- YHfCo₂ in P4/mmm: DFT-r2SCAN imaginary dielectric function ε_2 (interband only) at 3 eV 15, imaginary dielectric function ε_2 (interband only) at 5 eV 11
- Er₃Cu₄Sn₄ in Immm: DFT-r2SCAN imaginary dielectric function ε_2 (interband only) at 3 eV 18, imaginary dielectric function ε_2 (interband only) at 5 eV 8.6